Calculated properties

## ordered AlP<sub>0.2</sub>As<sub>0.8</sub> (I-4, #82), (100) face, 17.8 Å film
HSE06@PBE results
ionization potential (IP): 5.0 eV

## BiSb<sub>3</sub>Te<sub>6</sub> (Cm, #8), isolated sheet, 1 layer
HSEsol results
ionization potential (IP): 5.3 eV